{"formula": "Al5P2Sb3", "sg": "R3m", "xc": "rMS-RPBEl", "hole eff. mass (directional harmonic avg.) [m0]": 0.263}